With r2SCAN meta-GGA, we obtain for fcc Ir Σ11 (113)[11̄0] symmetric tilt grain boundary containing W solute (solute coverage of one atom per 0.86 nm²) (remark: this method missed its lab check) an E_seg at the most favorable segregation site, relative to a substitutional site in bulk Ir (negative if bound) of -0.05 eV.